Calculated properties

transition-state theory on r2SCAN+rVV10 run on SiO2(101) surface (α-cristobalite) bearing 4.9 OH/nm² as single silanols, reaction O-VCl3* + H2O → O-VCl2(OH)* + HCl (co-reactant's ligand exchange; following O-H* + VCl4 → O-VCl3* + HCl; the grafted V is bonded to one O and one OH of the surface), lateral cell area of 1.63 nm² (remark: this method missed its lab check on barriers; the products lie above the transition state) finished: log10 of the rate of crossing the barrier in s⁻¹ (from the gas at 1 Torr, per free site, 300 °C) = 4.6, log10 of the rate of crossing the barrier in s⁻¹ (from the gas at 1 Torr, per free site, 400 °C) = 4.2, log10 of the rate constant of crossing the barrier in s⁻¹ (from the adsorbed state, 100 °C) = 3.7, log10 of the rate constant of crossing the barrier in s⁻¹ (from the adsorbed state, 200 °C) = 5.6, log10 of the rate constant of crossing the barrier in s⁻¹ (from the adsorbed state, 300 °C) = 6.7, log10 of the rate constant of crossing the barrier in s⁻¹ (from the adsorbed state, 400 °C) = 7.6